First-principles data

trigonal Mg2CdZnS4 in P3m1, No. 156 by PET-OMAD-S+D3(BJ) (machine-learned potential) → frequency of the lowest Γ-point optical mode (negative values denote imaginary frequencies) 41.09 cm⁻¹
ScAlN2 in P3m1 by DFT-PBEsol → frequency of the lowest Γ-point optical mode (negative values denote imaginary frequencies) 207.4 cm⁻¹